DFT results

Crystal & Symmetry & Theory & Remark & Formation energy [eV per atom] \\
\hline
BiHg$_{2}$InSr & C2/m, no. 12 & PET-OMAD-S (machine-learned potential) & - & -0.38 \\
AlAuTa$_{2}$ & I4/mmm, no. 139 & r2SCAN+SOC & doubtful: it includes the strain energy of another functional's geometry & -0.29 \\
MnFe3Co3 & Fmm2 & r2SCAN-L & doubtful: it includes the strain energy of another functional's geometry & 0.00 \\
Co$_{2}$Cu$_{3}$Ni & P3m1, no. 156 & r2SCAN & doubtful: it includes the strain energy of another functional's geometry & 0.08 \\
Cd$_{2}$Hg$_{2}$SSe$_{4}$Zn & Cm, no. 8 & r2SCAN & - & -0.56 \\
Hf2Co2Zn & Immm & PBEsol & - & -0.39 \\
Te$_{2}$Ti$_{6}$Zn & P$\bar{6}$2m, no. 189 & PBEsol & - & -0.42 \\
CaCdNb4O12 & C2/m & r2SCAN & - & -2.87 \\
As$_{2}$Ga$_{3}$P & C222$_{1}$, no. 20 & PBEsol & - & -0.34 \\
LaNNi$_{2}$Sb & Cmcm, no. 63 & PBEsol & - & -0.72 \\
Pd$_{3}$Ti$_{2}$V$_{4}$ & Fmm2, no. 42 & r2SCAN & - & -0.15 \\
C$_{3}$Hf$_{2}$Ta$_{2}$ & C2/m, no. 12 & PET-OMAD-S (machine-learned potential) & - & -0.85 \\